First-principles data

InAl2As2Sb (P3m1), neutral antimony vacancy (next to 4 In), 48-atom cell | HSEsol (remark: doubtful) | total spin magnetic moment of the cell: 0.000 μ_B | maximum spin magnetic moment on a single atom: 0.001 μ_B